HSE06 predicts that trigonal Ta2WTe4Se2 (space group P3m1, trigonal) has a computed Eg of 0.0 eV.